{"compound": "HfO2 in the tetragonal P42/nmc structure with Y replacing 6.25% of the cations and H replacing 3.12% of the anions", "system": "stress-free, one quasi-random Hf30Y2O62H2 cell", "method": "r²SCAN+rVV10", "ECN of Y": 7.6, "mean bond distance of Y to its bonded neighbours [Å]": 2.292, "ECN of Hf": 6.7, "mean bond distance of Hf to its bonded neighbours [Å]": 2.136, "ECN of O": 3.4, "mean bond distance of O to its bonded neighbours [Å]": 2.145}